First-principles data

Compound, Space group, Case, Theory, Remark, Result
Ta2N, No. 162, "In diffusion by exchange with a vacancy, on Ta's site, paired with a vacancy of Ta", optB86b-vdW on r2SCAN geometries, not checked against measurements; activation energies built on it missed their lab check, "migration barrier within the (001) plane 3.87 eV; upper limit on the migration energy for diffusion in all three dimensions 4.32 eV; peak energy of the highest impurity–vacancy exchange step, measured from the most strongly bound impurity–vacancy pair 0.90 eV"
"indium zinc oxide (amorphous, 5 In per 1 Zn)", -, "O atom (bonded to 2 In and 2 Zn; 3.44 Å from the defect) at an O vacancy holding one H (charge +1; as H on metal; the missing O was bonded to 2 In and 2 Zn; nearest metals Zn at 1.9 Å, In at 2.2 Å, In at 2.3 Å, Zn at 2.7 Å and In at 3.8 Å)", HSE06 on r2SCAN geometries, such values missed their lab check; a learned potential made the glass, nuclear quadrupole coupling constant C_Q of ¹⁷O 2.85 MHz
monoclinic HfO2, -, "Ba–Ta complex (BaHf–TaHf), net spin 1 μB at charge 0 and 0 μB at charge -1, in a metastable form at charge -1", HSE06, one charge is never the lowest (negative U), ε(0/1−) − Ev 1.40 eV; Ec − ε(0/1−) 4.32 eV
"indium zinc oxide (amorphous, 1 In per 5 Zn)", -, "O atom (bonded to 1 In and 3 Zn; 2.56 Å from the defect) at interstitial H (charge -1; as H on metal; nearest metals In at 1.8 Å, Zn at 1.8 Å, Zn at 2.8 Å, Zn at 2.9 Å and Zn at 3.0 Å)", r²SCAN, "not checked against measurements; a learned potential made the glass; usually not the lowest form at this charge; without the cell's charged background, about 0.2 eV higher per unit of positive charge; with the core hole its sign may differ", "O 1s binding energy shift in the initial-state approximation, relative to the O mean in the pristine film -0.22 eV; ΔEB(O 1s, initial state) with respect to the same site in the defect-free cell -0.15 eV"
NbN, P-6m2, "Cl migration by the interstitial mechanism, at rest Cl takes a site of N and pushes that atom out", r2SCAN+rVV10 on rescaled r2SCAN geometries, "not checked against measurements; the small cell strains the interstitial, raising its energy; the small cell strains the saddle, raising its energy; a lower path may have been missed; reaching this path from the most stable site may cost more", Em along [001] (no ZPE) 3.60 eV; migration energy Em along [001] including r2SCAN ZPE 3.59 eV
a-InGaZnO (In:Ga:Zn = 2:1:2), -, "O atom (bonded to 2 In and 2 Zn; 3.43 Å from the defect) at an O vacancy with one H 2.9 Å away (charge -1; as H on metal; the missing O was bonded to 2 Ga and 1 Zn; the metals nearest to the vacant site are In at 2.1 Å, In at 2.1 Å, Zn at 2.2 Å, Zn at 3.3 Å and Ga at 3.4 Å)", HSE06 on r2SCAN geometries, "such values missed their lab check; a learned potential made the glass; it may ionize in a larger cell; metals trap two of the electrons, and in HSE06 such forms are almost never as stable as charge +1; includes a lasting rearrangement of the glass", nuclear quadrupole coupling constant C_Q of ¹⁷O -2.69 MHz
single Mn adatom on uncoated TaC(100), -, -, r2SCAN+rVV10, -, "distance to the closest C atom at the energetically most favorable site 2.02 Å; zad − z_top(clean) at the lowest-energy site 1.96 Å; Bader charge in the ground-state adsorption site 0.29 e; adatom local spin magnetic moment, magnitude, by Hirshfeld analysis at the energetically most favorable site 4.70 μB"
a-InGaZnO (In:Ga:Zn = 5:1:6), -, "In atom (bonded to 6 O; 2.55 Å from the defect) at interstitial H (charge +1; as a hydroxyl; nearest metals Zn at 2.4 Å, In at 2.5 Å, In at 2.6 Å, In at 2.7 Å and In at 3.0 Å)", LAK on r2SCAN geometries, "such values missed their lab check, which had only other elements; a learned potential made the glass; the structure isn't a minimum in HSE06; the sign means little, as η is near 1", indium-115 quadrupolar coupling C_Q -114 MHz